tetragonal SrCaTi₂O₆ [I4̄2m, no. 121], (100)-oriented surface, 10.8 Å thick layer by LDA+U -> ionisation energy 6.41 eV
BaLaNO [R3m], (11-20) surface, 7.5 Å film by HISS -> ionisation energy 2.79 eV
hexagonal Sr₂Au₂PAs [P6̄m2, no. 187], (112̄0)-oriented surface, 6.6 Å thick layer by DFT-r2SCAN -> ionisation energy 3.94 eV
monoclinic AlB₂P₂As [C2, no. 5], (100)-oriented surface, 15.4 Å thick layer by DFT (LDA) -> ionisation energy 5.06 eV
K₂CuO₂, (110) thin film, film thickness ~11 Å, plane indexed on the ordered lattice, Co replacing the outermost Cu atoms by DFT-HSE06 -> ionisation energy 4.89 eV
RbNaCdO2 [C2/c], (001) surface, 4.8 Å film by r2SCAN+D3(BJ)-ATM -> ionisation energy 2.85 eV
rhombohedral CdZn₃S₄ [R3m, no. 160], (112̄0)-oriented surface, 9.6 Å thick layer by r2SCAN+D3(BJ) -> ionisation energy 6.29 eV
orthorhombic Y₃Sc₂InN₆ [Cmmm, no. 65], (010)-oriented surface, 7.1 Å thick layer by HSEsol -> ionisation energy 3.95 eV
tetragonal RbNaS [P4/nmm, no. 129], (100)-oriented surface, 4.7 Å thick layer by TASK -> ionisation energy 2.23 eV
Ca₂PbBr₆, point defect Pb(Ca)⁰ in a sheet, supercell of 27 atoms by DFT-r2SCAN -> ionisation energy 7.32 eV
orthorhombic BaAg₂SiSe₂Te₂ [Fmm2, no. 42], (110)-oriented surface, 3.6 Å thick layer by HISS -> ionisation energy 6.03 eV
orthorhombic Cd₂OSe [Cmc2₁, no. 36], (110)-oriented surface, 7.2 Å thick layer by DFT-HSE06 (remark: doubtful: the cells may differ in a second way, such as a distortion that only some of them made, so their differences needn't come from the stated change) -> ionisation energy 6.44 eV